First-principles data

Task: estimate the transition-state theory on optB88-vdW//r2SCAN+rVV10 result for acetic acid adsorbed on Cu₂O(100) with bridging OH at an areal density of 5.6/nm², standing in for copper's native oxide (supercell area of 1.43 nm²) (remark: not checked against measurements).
Answer: E_a(molecular desorption, 250 °C) in the Arrhenius rate law 0.80 eV, log10 of the molecular desorption rate constant in s⁻¹ at 150 °C 7.7, log10 of the molecular desorption rate constant in s⁻¹ at 250 °C 9.6, log10 of the molecular desorption rate constant in s⁻¹ at 350 °C 10.8 and log10 of the molecular desorption rate constant in s⁻¹ at 450 °C 11.7

Q: What does r2SCAN give for an O atom (bonded to 2 In and 1 Ga; 2.96 Å from the defect) at an O vacancy holding one H (charge +1; as H on metal; the missing O was bonded to 2 In and 1 Ga; nearest metals Ga at 1.8 Å, In at 2.6 Å, In at 2.6 Å, Ga at 2.9 Å and In at 3.6 Å) in amorphous oxide of In and Ga in the atomic ratio 3:1 (remark: not checked against measurements; a learned potential made the glass; without the cell's charged background, about 0.2 eV higher per unit of positive charge; with the core hole its sign may differ)?
A: The initial-state O 1s core-level shift (CLS) from the mean O binding energy in the defect-free film is 0.11 eV and the initial-state O 1s core-level shift (CLS) from the same atom's binding energy in the pristine structure is 0.08 eV.

Task: estimate the RPBE//r2SCAN+rVV10 result for the reaction Al* + 3 F* + 3 Ga(NMe2)3(g) → Al vacancy + Al(NMe2)3(g) + 3 GaF(NMe2)2(g) at a top Al atom (originally bonded to 2 O and 2 F) on a-Al₂O₃ with 7.2 F/nm² (cell area 1.11 nm²) (remark: r2SCAN+rVV10 missed its lab check on which materials etch; one patch of a glass that a learned potential made; the surface is metastable, as it has a lower form).
Answer: total reaction energy per atom removed 2.41 eV

Q: What does ωB97M-V/C-PCM//B3LYP-D4 give for the aqueous hydrolysis of the Si-N bond of Si(NH₂)₃-NH₂ (Si3N4 cluster model) assisted by ethylenediamine (EDA) (3 additional explicit H₂O, etchant at 1 mol L⁻¹, associative reaction path) (remark: this method missed its lab check)?
A: The ΔG of the product complex vs. separated reactants (25 °C) is -24.4 kJ/mol.

Q: What does r2SCAN+rVV10//rev-vdW-DF2 give for an adlayer of Cp on Si-terminated TiSi(210) (axes b < c < a) (1.95 nm² cell) (remark: not checked against measurements; the surface itself rearranges)?
A: The adsorbate formation energy averaged over the layer, 3.1 nm⁻², with chemical potentials set by CH₄(g) and H₂(g) is 5.64 eV, the adsorbate formation energy averaged over the layer, 3.6 nm⁻², with chemical potentials set by CH₄(g) and H₂(g) is 5.77 eV and the adsorbate formation energy averaged over the layer, 4.1 nm⁻², with chemical potentials set by CH₄(g) and H₂(g) is 5.91 eV.

Task: estimate the LAK + Landauer transport result for the Σ73 (1 1 12)[1-10] symmetric tilt grain boundary in bcc Ta (remark: the same calculation in r2SCAN missed its lab check).
Answer: specific resistance 0.568 fΩ m², R̄ 49.0 % and Landauer conductance per unit cross-sectional area 0.8623 ×10¹⁵ S/m²

Task: estimate the r2SCAN with HSE06 band edges result for a Ge atom occupying an Al lattice site (GeAl) in Al₇BN₈ (No. 8) (ordered alloy, 4b site with 4 N nearest neighbors at an average distance of 1.88 Å, under the growth conditions most favorable for the defect, Δμ_Ge = 0 eV and Δμ_Al = -2.23 eV relative to the elemental phases) (remark: the host itself is unstable; the chemical potentials are unsure; not checked against measurements).
Answer: E_f(q = -2, E_F = E_VBM) 11.27 eV and E_f(q = -3, E_F = E_VBM) 17.06 eV

Q: What does r2SCAN+rVV10 give for a free-standing (001) film of 6 cation layers cut from antipolar orthorhombic (Pbca) Hf0.5Zr0.5O2 (indexed on a 10.0 × 5.2 × 5.1 Å cell, Hf and Zr in alternate planes, at +1.5% biaxial strain, bare) (remark: not checked against measurements)?
A: The effective coordination number (ECoN) of cation layer 1, counted from the surface (average of the two surfaces) is 5.0, the effective coordination number (ECoN) of cation layer 2, counted from the surface (average of the two surfaces) is 6.6 and the effective coordination number (ECoN) of cation layer 3, counted from the surface (average of the two surfaces) is 6.7.